compound; symmetry; theory; effective POP energy [meV]
As3ClSr5; P63/mcm, hexagonal; phonons at Γ and the response to a field (r2SCAN+rVV10); 19